Simulation summary

| Crystal | Space group | System | Method | Result |
|---|---|---|---|---|
| Ga2PtRh3 | P2/m, #10 | (001) in-plane biaxial strain of +3%, no out-of-plane cell relaxation | PBEsol | density of states within about 0.2 eV of the Fermi energy 0.760 states/eV per atom; strain energy 36.75 meV/atom; average in-plane normal stress (+ tensile, − compressive) 12.98 GPa |
| Au2In2PdSb | R3m | - | r2SCAN | density of states within about 0.2 eV of the Fermi energy 0.397 states/eV per atom |
| AgCu3Nb6 | Amm2, #38 | (010) plane strained biaxially by -1.5% | PBEsol | density of states within about 0.2 eV of the Fermi energy 0.594 states/eV per atom; strain energy 6.790 meV/atom; average in-plane normal stress (+ tensile, − compressive) -4.868 GPa |
| cupric oxide | P42/mmc, #131 | ε_[001] = +2.4%, uniaxial | r2SCAN | density of states within about 0.2 eV of the Fermi energy 0.557 states/eV per atom; avg. Fermi velocity vF 2.992 10⁵ m/s; free-carrier plasma energy averaged over all directions 3.642 eV; ωp (basal plane) 2.998 eV; unscreened plasma frequency along c 4.670 eV; orientationally averaged ρλ figure of merit 12.07 10⁻¹⁶ Ω m² |